DFT results

2H-carborundum (from an initial WZ structure) was studied in SevenNet-l3i5 (machine-learned potential), where its total energy with respect to the R3m structure equals 0.99 meV per atom.